First-principles data

Na$_{3}$Co$_{2}$O$_{5}$ [#11] / r2SCAN+U / formation energy -1.44 eV/atom
K$_{2}$MnO$_{4}$ [#12] / r2SCAN+U / crystal density 2.83 g/cm^3; vs measured: K2MnO4 (Pnma): density = 2.8 g/cm³ (296 K)
Ac2CdO2S2 [P-4m2] / r2SCAN meta-GGA / V/N 22.3 Å3/atom
ordered Rb$_{0.5}$Li$_{0.5}$Br [#63] / r2SCAN+rVV10 / crystal density 3.42 g/cm^3 / energy relative to competing phases -2 meV atom⁻¹ / cohesive energy per atom 3.22 eV/atom
KPaOF$_{4}$ [#12] / r2SCAN+rVV10 / formation energy -3.79 eV/atom
Fe$_{3}$Cr$_{2}$Si$_{3}$O$_{12}$ [#230] / r2SCAN+U / computed bandgap energy 3.11 eV
CuNi(CN)$_{4}$ [#63] / r2SCAN+rVV10 / maximum local magnetic moment 0.70 μB / magnetisation μ$_{0M}$ 0.00 T / min(E$_{non}$-FM) − E$_{FM}$ -1 meV per magnetic atom
TlNbF$_{6}$ [#148] / r2SCAN meta-GGA / crystal density 5.27 g/cm^3 / cohesive energy per atom 4.82 eV/atom
CsBeAlF$_{6}$ [#11] / r2SCAN meta-GGA / formation energy -3.58 eV/atom
Fe$_{2}$O$_{3}$ [#15] / r2SCAN+U / computed min. direct gap 2.37 eV; vs measured: Fe2O3 (corundum, R-3c): smallest direct gap = 2.58 eV (photoelectrochemical spectral response)
Co$_{4}$NiGa [#174] / r2SCAN meta-GGA / V/N 11.1 Å3/atom
CeMg$_{8}$Ni [#71] / r2SCAN meta-GGA / maximum local magnetic moment 0.85 μB / magnetisation μ$_{0M}$ 0.05 T / magnitude of the spin polarisation of the Fermi-level density of states 29 % / min(E$_{non}$-FM) − E$_{FM}$ 4 meV per magnetic atom
Cs$_{2}$TlBiCl$_{6}$ [#225] / HSE06 hybrid DFT / computed min. direct gap 2.48 eV
MnSbClF$_{4}$ [#2] / r2SCAN+rVV10 / V/N 16.9 Å3/atom
CsKNi$_{2}$F$_{6}$ [#123] / r2SCAN+U / formation energy -2.62 eV/atom
Ni$_{2}$PdO$_{4}$ [#65] / r2SCAN+U / maximum altermagnetic spin splitting 0.57 eV / average AM spin splitting 0.092 eV / E(lowest non-altermagnetic order) − E(lowest altermagnetic order) 0.6 meV per magnetic atom
ErRh2Cd [Fm-3m] / r2SCAN meta-GGA / V/N 17.5 Å3/atom
Cs$_{2}$PtO$_{2}$ [#71], NSP calculation / r2SCAN meta-GGA / formation energy -1.08 eV/atom
MoSCl [F-43m] / HSEsol / formation energy -1.07 eV/atom
Pb$_{6}$Fe$_{2}$O$_{9}$ [#139] / r2SCAN+U / magnetic moment 0.00 μB/atom
UO$_{2}$(OH)$_{2}$ [#166] / r2SCAN+rVV10 / formation energy -2.31 eV/atom; vs measured: UO2(OH)2 (β, orthorhombic, Pbca): formation enthalpy = -1533.8 kJ/mol, or -2.271 eV/atom (298.15 K)
La$_{5}$SbSe$_{4}$ [#139] / r2SCAN+rVV10 / V/N 29.5 Å3/atom
CePtSi$_{2}$ [#129] / r2SCAN meta-GGA / computed bandgap energy 0.00 eV; vs measured: CePtSi2 (Cmcm): band gap = 0 eV (a metal, no gap)
K2Cd(N3)4 [I-42m] / PBEsol, harmonic / lowest zone-centre optic phonon wavenumber calculated with PBEsol (negative when imaginary) 29 1/cm / highest Γ-point phonon frequency without LO-TO splitting (PBEsol) 2181 1/cm / lowest phonon frequency at cell-doubling q-points (PBEsol, negative if imaginary) -41 1/cm / GGA-PBEsol frequency of the leading phonon instability (negative, 0 if absent) -41 1/cm / maximum phonon frequency (PBEsol) 2213 1/cm